a-InGaZnO (In:Ga:Zn = 2:1:2), O atom (of a hydroxyl; neighbours In at 2.10 Å (which has 6 O), Zn at 2.15 Å (5 O), In at 2.38 Å (5 O); H at 1.003 Å; 1.0 Å from the defect) at an O vacancy holding two H (charge +2; as one H on metal and a hydroxyl; the missing O was bonded to 2 In and 2 Zn; nearest metals In at 2.2 Å, In at 2.6 Å, Zn at 2.7 Å, Zn at 3.0 Å and In at 3.8 Å) by LAK ΔSCF on r2SCAN geometries (remark: a learned potential made the glass; the structure isn't a minimum in HSE06; without the cell's charged background, about 0.2 eV higher per unit of positive charge) -> E_B(O 1s) − ⟨E_B(O 1s, defect-free film)⟩ 1.15 eV
aqueous conversion of [ZrCl(OH)2(H2O)3]⁺ (distorted octahedral, singlet) to [ZrCl(OH)2(H2O)4]⁺ (capped octahedral, singlet), reaction balanced with liquid water by r2SCAN-D4/SMD//B3LYP-D4 with no outer waters (remark: not checked against measurements) -> ΔG°(25 °C) 19.5 kJ/mol
(0001) face of bare cobalt, ordered monolayer of the phosphonic acid C4H11O3P (R-PO(OH)2 → RPO3H* + ½ H2, R = butyl), grafting density 3.17 molecules/nm², 1 per simulation cell by BEEF-vdW on rev-vdW-DF2 geometries (remark: not checked against measurements; uncertain by about 0.2 μB) -> spin moment change Δm_s of the FM slab on coating 0.0 μB per molecule
non-crystalline InGaZnO4, O atom (bonded to 1 In, 1 Ga and 1 Zn; 2.80 Å from the defect) at an O vacancy holding two H (charge 0; as two H on metals; the missing O was bonded to 2 In, 1 Ga and 1 Zn; nearest metals In at 2.1 Å, Zn at 2.2 Å, Ga at 2.3 Å, In at 2.6 Å and Zn at 3.0 Å) by LAK on r2SCAN geometries (remark: such values missed their lab check; a learned potential made the glass) -> ¹⁷O QCC (C_Q) 4.33 MHz
Mn at the Σ27 (115)[1-10] symmetric tilt grain boundary in fcc Cu, solute in place of Cu, solute density per area 3.01 nm⁻² by DFT-PBEsol (remark: may depend on the cell's size) -> magnetic moment of the Mn solute 3.48 μB
wurtzite gallium nitride (P6_3mc), K_Ga by DFT-HSE06 -> zero-phonon line (ZPL) for electron capture at q = -1 1.69 eV, relaxation energy E_rel (electron capture, initial charge -1) 0.64 eV, average phonon energy for electron capture in charge state -1 57 meV, lower bound on the Huang–Rhys factor S for electron capture in charge state -1 11.2, classical barrier height E_b for radiationless electron capture at defect charge -1 0.43 eV, luminescence peak if a centre of charge -1 captures an electron radiatively 1.05 eV
perovskite SrTiO3:Ca (4 Ca_Sr per 8 f.u.), one quasi-random cell, (001) film at +3% biaxial strain, space group Pm by DFT (LDA) (remark: not checked against measurements; the perovskite cell's tilts and polarity may come from its cation order; for one orientation of the dopants) -> energy of the strained cell relative to the stress-free cell 65.6 meV per formula unit
α-cristobalite SiO2(101) with 4.9 single silanols per nm², reaction O-Hf(C5H5)(NMe2)2* + HCOOH → O-Hf(C5H5)(NMe2)(O2CH)* + HNMe2 (co-reactant's ligand exchange; following O-H* + HfCp(NMe2)3 → O-Hf(C5H5)(NMe2)2* + HNMe2; the grafted Hf is bonded to one O of the surface), 1.63 nm² cell by HSE06-D3(BJ)//r2SCAN+rVV10 (remark: r2SCAN+rVV10 missed its lab check on barriers) -> activation barrier relative to the adsorbed state 0.09 eV, TS energy vs. separated reactants -0.31 eV, reverse activation barrier measured from the adsorbed final state 0.99 eV, energetic span of the reaction path, desorption included (largest rise from any state to a later one) 0.46 eV